## Al2SiO5 (#58), antimony atom occupying a silicon lattice site (Sb_Si), site fraction 1/4
r2SCAN results
remark: doubtful: differences from other cells or methods may come from unequal k-meshes, smearings or other settings
max. atomic spin moment ms: 0.167 Bohr magnetons